DFT results

Compound  Space group  System  Method  Result
K$_5$AuP$_2$  P6$_3$/mmc  H at an interstitial site ($\mathrm{H_{i}}$)  HSE06 hybrid DFT  transition level ε(1+/1-) measured from the VBM 0.74 eV; transition level ε(1+/1-) measured down from the CBM 0.49 eV
LaBiCu2O2S2  P4mm  interstitial H  HSE06 hybrid DFT  transition level ε(1+/0) measured from the VBM 1.42 eV; donor ionization energy (1+/0) 0.00 eV
barium tungstate-II  -  H at an interstitial site ($\mathrm{H_{i}}$)  r2SCAN with HSE06 band edges  transition level ε(1+/0) measured from the VBM 3.75 eV; donor ionization energy (1+/0) 1.39 eV
Al$_2$GeSe  I$\bar{4}$2d  Ge interstitial ($\mathrm{Ge_{i}}$)  HSE06 hybrid DFT  transition level ε(2+/1+) measured from the VBM 0.83 eV; transition level ε(2+/1+) measured down from the CBM 0.98 eV; transition level ε(1+/0) measured from the VBM 1.03 eV; donor ionization energy (1+/0) 0.78 eV; transition level ε(0/2-) measured from the VBM 1.63 eV; transition level ε(0/2-) measured down from the CBM 0.18 eV
monoclinic zirconium oxide  -  Al substitutional on Zr (AlZr)  HSE06 hybrid DFT  transition level ε(1+/1-) measured from the VBM 1.30 eV; transition level ε(1+/1-) measured down from the CBM 3.95 eV
Sr2CaP2  Ibam  Li on Sr's site  HSE06 hybrid DFT  transition level ε(1+/1-) measured from the VBM 0.50 eV; transition level ε(1+/1-) measured down from the CBM 1.46 eV
CuAu-ordered GaAlAs$_2$  P$\bar{4}$m2  O substitutional on As (OAs)  r2SCAN with HSE06 band edges  transition level ε(1+/1-) measured from the VBM 1.07 eV; transition level ε(1+/1-) measured down from the CBM 0.77 eV
Ag$_2$InGaTe$_4$  I$\bar{4}$  Sn substitutional on In (SnIn)  r2SCAN+rVV10 with HSE06 band edges  transition level ε(1+/0) measured from the VBM 0.82 eV; donor ionization energy (1+/0) 0.31 eV